DFT results

* Hf2Ta2WC5 (space group Imm2): WC (remark: doubtful: it includes the strain energy of another functional's geometry) E_mix (ref. Ta4WC5 and Hf4WC5, both Immm) -14.41 meV atom⁻¹